* cubic strontium titanium oxide, B substituting for Sr (BSr): r²SCAN nearest-neighbour B–O distance, charge state +1 1.38 angstrom, off-center displacement of B (charge state +1) 1.63 angstrom
* magnesium aluminum oxide spinel, interstitial B atom (B(i)): r²SCAN nearest-neighbour B–O distance, charge state +3 1.37 angstrom, nearest-neighbour B–O distance, charge state +1 1.22 angstrom, nearest-neighbour B–O distance, charge state -2 1.47 angstrom
* YAG (yttrium aluminum garnet), B substituting for Y (BY): DD-RSH-CAM nearest-neighbour B–O distance, charge state 0 1.37 angstrom, off-center displacement of B (charge state 0) 1.59 angstrom, nearest-neighbour B–O distance, charge state -2 1.40 angstrom, off-center displacement of B (charge state -2) 1.61 angstrom
* rutile (titania), B substituting for O (BO): HSE (remark: this charge state isn't settled) nearest-neighbour B–O distance, charge state +5 1.48 angstrom, off-center displacement of B (charge state +5) 1.78 angstrom, nearest-neighbour B–O distance, charge state +4 1.46 angstrom, off-center displacement of B (charge state +4) 1.80 angstrom
* WO3 (tungstic oxide) [P2_1/c], interstitial B atom (B(i)): r²SCAN (remark: this charge state isn't settled) nearest-neighbour B–O distance, charge state +2 1.36 angstrom
* ordered inverse spinel zinc orthostannate [P4₁22], substitutional boron on the zinc site, on the 4a site with 6 O neighbours at a mean 2.13 Å: DD-RSH-CAM nearest-neighbour B–O distance, charge state +1 1.38 angstrom, off-center displacement of B (charge state +1) 0.98 angstrom
* HfSiO4 [I41/amd], B on Si's site: HSE nearest-neighbour B–O distance, charge state -1 1.49 angstrom, off-center displacement of B (charge state -1) 0.01 angstrom
* α-tellurium dioxide [P4_12_12], interstitial B atom (B(i)): r²SCAN (remark: this charge state isn't settled) nearest-neighbour B–O distance, charge state +3 1.36 angstrom, nearest-neighbour B–O distance, charge state +1 1.40 angstrom, nearest-neighbour B–O distance, charge state 0 1.37 angstrom, nearest-neighbour B–O distance, charge state -2 1.35 angstrom
* HfZrO4 (HZO) [P-1], B substituting for O (BO), ordered alloy, Wyckoff position 2i with 1 Hf, 2 Zr and 1 O neighbors at an average distance of 2.20 Å: DD-RSH-CAM nearest-neighbour B–O distance, charge state +5 1.44 angstrom, off-center displacement of B (charge state +5) 2.06 angstrom, nearest-neighbour B–O distance, charge state +3 1.47 angstrom, off-center displacement of B (charge state +3) 1.36 angstrom, nearest-neighbour B–O distance, charge state +1 1.51 angstrom, off-center displacement of B (charge state +1) 1.44 angstrom
* ZrO2 (zirconium oxide) [P4_2/nmc], interstitial B atom (B(i)): HSE nearest-neighbour B–O distance, charge state +3 1.47 angstrom, nearest-neighbour B–O distance, charge state -1 1.48 angstrom
* sinoite (disilicon dinitride oxide), B substituting for Si (BSi): DD-RSH-CAM nearest-neighbour B–O distance, charge state +1 1.42 angstrom, off-center displacement of B (charge state +1) 0.06 angstrom, nearest-neighbour B–O distance, charge state 0 1.45 angstrom, off-center displacement of B (charge state 0) 0.13 angstrom, nearest-neighbour B–O distance, charge state -1 1.47 angstrom, off-center displacement of B (charge state -1) 0.04 angstrom
* B-tantalum(V) oxide, B substituting for Ta (BTa): HSE (remark: this charge state isn't settled) nearest-neighbour B–O distance, charge state +4 1.46 angstrom, off-center displacement of B (charge state +4) 1.66 angstrom, nearest-neighbour B–O distance, charge state +3 1.36 angstrom, off-center displacement of B (charge state +3) 1.44 angstrom, nearest-neighbour B–O distance, charge state +1 1.43 angstrom, off-center displacement of B (charge state +1) 0.99 angstrom